LDA gives CdSr2O3 (I4/mmm, no. 139) a K0 of 116 GPa.